At the LDA level, rhombohedral gold bismuth sulfide (AuBiS2) (No. 166) (+1.5% biaxial strain parallel to (0001)) (remark: without LO-TO splitting) shows a highest optical phonon frequency at Γ of 404 1/cm.

According to r²SCAN, IrN2 (P21/c) (+1.2% uniaxial strain along [010]) (remark: without LO-TO splitting) has a highest optical phonon frequency at Γ of 877 1/cm.

At the PET-MAD-S 1.6 (machine-learned potential) level, hexagonal KIF2 (No. 194) (+1.5% biaxial strain parallel to (10-10)) (remark: without LO-TO splitting) shows a highest optical phonon frequency at Γ of 476 1/cm.

At the GGA-PBEsol level, rhombohedral zinc silver boride (Zn2AgB) (No. 160) (remark: without LO-TO splitting) shows a highest optical phonon frequency at Γ of 479 1/cm.

According to GGA-PBEsol, cubic Li3Pb intermetallic (No. 225) (P = 3 GPa) (remark: without LO-TO splitting) has a highest optical phonon frequency at Γ of 379 1/cm.

According to HSE, tetragonal calcium lead tin telluride (CaPb2SnTe4) (No. 123) (remark: without LO-TO splitting) has a highest optical phonon frequency at Γ of 149 1/cm.

At the PET-OMat-S+D3(BJ) (machine-learned potential) level, tetragonal MgLaNS (No. 123) (remark: without LO-TO splitting) shows a highest optical phonon frequency at Γ of 296 1/cm.

At the GGA-PBEsol level, orthorhombic Ta5Pt3 intermetallic (No. 65) (remark: without LO-TO splitting) shows a highest optical phonon frequency at Γ of 195 1/cm.

According to r²SCAN, rhombohedral lithium nickel oxide (Li2NiO2) (No. 166) (remark: without LO-TO splitting) has a highest optical phonon frequency at Γ of 574 1/cm.

At the Stillinger-Weber (force field) level, rhombohedral Cd4HgS3Te2 (No. 160) (under +2.25% shear between [11-20] and [1-100]) (remark: without LO-TO splitting) shows a highest optical phonon frequency at Γ of 354 1/cm.

According to GGA-PBEsol, Co3N (P6322) (-0.75% biaxial strain in the (11-20) plane) (remark: without LO-TO splitting) has a highest optical phonon frequency at Γ of 604 1/cm.

According to HSE, orthorhombic Cr2Ni intermetallic (No. 69) (constrained to the Nb2Ni lattice) (remark: without LO-TO splitting) has a highest optical phonon frequency at Γ of 199 1/cm.

According to MACE-MPA-0 (machine-learned potential), RuPtAl2 (Pmmm) (remark: without LO-TO splitting) has a highest optical phonon frequency at Γ of 374 1/cm.

According to r²SCAN, tetragonal ordered Mg0.6Zn0.4Se (No. 119) (+3% axial strain along [110] at fixed cross-section) (remark: without LO-TO splitting) has a highest optical phonon frequency at Γ of 332 1/cm.

At the vdW-DF2 level, Heusler ZrAu2In (Fm-3m) (remark: without LO-TO splitting) shows a highest optical phonon frequency at Γ of 102 1/cm.

At the GGA-PBEsol level, tetragonal silver nickel aluminum oxide (AgNi2AlO4) (No. 121) (remark: without LO-TO splitting) shows a highest optical phonon frequency at Γ of 708 1/cm.

According to vdW-DF, hexagonal close-packed Ti (+2.4% biaxial strain parallel to (10-10)) (remark: without LO-TO splitting) has a highest optical phonon frequency at Γ of 147 1/cm.

At the r²SCAN level, trigonal Ba3P2O2Se6 (No. 164) (-0.75% biaxial strain parallel to (0001)) (remark: without LO-TO splitting) shows a highest optical phonon frequency at Γ of 1080 1/cm.

At the r²SCAN level, tetragonal La2O2ClI (No. 99) (remark: without LO-TO splitting) shows a highest optical phonon frequency at Γ of 464 1/cm.

According to GGA-PBEsol, monoclinic Sb3AlNAs3 (No. 8) (+3% biaxial strain in (001), no Poisson relaxation) (remark: without LO-TO splitting) has a highest optical phonon frequency at Γ of 654 1/cm.

At the MACE-MPA-0 (machine-learned potential) level, rhombohedral BaIrCuZn intermetallic (No. 160) (remark: without LO-TO splitting) shows a highest optical phonon frequency at Γ of 200 1/cm.

According to GGA-PBEsol, cubic ordered Mg0.5Zn0.5Cu (No. 225) (remark: without LO-TO splitting) has a highest optical phonon frequency at Γ of 296 1/cm.

At the SG4 level, hexagonal LaPt3Al2 intermetallic (No. 191) (remark: without LO-TO splitting) shows a highest optical phonon frequency at Γ of 382 1/cm.

According to SevenNet-0 (machine-learned potential), hexagonal TaRuAl intermetallic (No. 189) (remark: without LO-TO splitting) has a highest optical phonon frequency at Γ of 296 1/cm.